Computed values

Task: estimate the r²SCAN result for Li3CaHf12N16 (space group Im-3m).
Answer: elastic shear modulus 187 GPa and modulus of elasticity 449 GPa

Q: What does r²SCAN give for VBe₂BO₆ (space group C2, No. 5)?
A: The elastic shear modulus is 82 GPa and the modulus of elasticity is 205 GPa.

Task: estimate the r²SCAN result for Ta₆Al₂O₁₁ (space group P3̄m1, No. 164).
Answer: elastic shear modulus 108 GPa and modulus of elasticity 280 GPa

Task: estimate the r2SCAN+D3 result for TaHgSr₂O₆ (space group P1̄, No. 2).
Answer: elastic shear modulus 46 GPa and modulus of elasticity 123 GPa

Task: estimate the r2SCAN+rVV10 result for ScMgAl2 (space group P3m1).
Answer: elastic shear modulus 39 GPa and modulus of elasticity 101 GPa

Q: What does r²SCAN give for Tc₅OsN₃ (space group R3m, No. 160)?
A: The elastic shear modulus is 193 GPa and the modulus of elasticity is 494 GPa.

Task: estimate the r²SCAN result for HfMgF₆ (space group Fm3̄m, No. 225).
Answer: elastic shear modulus 41 GPa and modulus of elasticity 105 GPa

Task: estimate the r2SCAN+rVV10 result for Sb₄O₄BrF₃ (space group Pm, No. 6).
Answer: elastic shear modulus 15 GPa and modulus of elasticity 38 GPa